r2SCAN+rVV10 run on intermetallic TaAu₂ (space group P6/mmm), (0001) face finished: surface energy per unit area = 1.99 J/m²
r2SCAN+rVV10 run on Ba2Ge2Te5 (space group Pna21), (011) surface finished: surface energy per unit area = 0.43 J/m²
DFT-r2SCAN run on Mo3Re2C4 (space group R3m), (01-12) surface finished: surface energy per unit area = 3.39 J/m²
DFT-r2SCAN run on Al₅Ba₄GaO₁₆W (space group I4̄m2), (1 1 0) face (remark: may be polar) finished: surface energy per unit area = 1.18 J/m²
DFT-r2SCAN run on PKU-5 (Al4B6O15), (4-3-11) surface finished: surface energy per unit area = 1.31 J/m²
DFT-r2SCAN run on Hf₆O (hafnium oxide) (space group P3̄1c), (0001) face finished: surface energy per unit area = 1.81 J/m²
r2SCAN+rVV10 run on sulfur tetrafluoride (SF₄) (space group Fdd2), (3 3 1) face finished: surface energy per unit area = 0.09 J/m²
DFT-r2SCAN run on cadmoselite (cadmium selenide), (112̄0) face finished: surface energy per unit area = 0.33 J/m²